three-coordinate oxygen vacancy neighboring lanthanum in HfO$_2$ at a relative chemical potential Δμ(O) of −3.8 eV was studied in r2SCAN (Freysoldt), where its relaxation energy of the first electron equals 0.901 eV, its optical depth of the first electron equals 2.58 eV and its binding energy equals 1.16 eV.